Simulation summary

crystal, system, theory, remark, stable charge state across the a-InGaZnO4 band gap [e]
an O vacancy with added Cl near the interface of amorphous SiO2 on amorphous InGaZnO4 (model 2), 3.2 Å into the amorphous InGaZnO4 from interface 1, HISS, one site in one model; shallow levels aren't counted, 1